N12 predicts that monoclinic Cs₄RhO₄ (C2/m) (remark: doubtful) has a mean electron effective mass of 3.20 electron masses.